{"compound": "monoclinic HfNb₂Sn", "space_group": "#11", "system": "(1 0 0)-oriented surface, 12.7-Å-thick slab", "method": "SOGGA", "remark": "doubtful: it includes the strain energy of another functional's geometry", "E_surf [J/m²]": 2.40}
{"compound": "Ti4MoC4", "space_group": "I4/m", "system": "(001) surface, 4.3 Å film", "method": "DFT-r2SCAN", "E_surf [J/m²]": 1.81}
{"compound": "MnIr3", "space_group": "Pm-3m", "system": "(111) surface, 6.5 Å film", "method": "r2SCAN+rVV10", "remark": "doubtful: it includes the strain energy of another functional's geometry", "E_surf [J/m²]": 2.69}
{"compound": "monoclinic ZrVS₄", "space_group": "#7", "system": "(0 1 0)-oriented surface, 12.0-Å-thick slab", "method": "DFT-HSE06", "remark": "doubtful: it includes the strain energy of another functional's geometry", "E_surf [J/m²]": 0.84}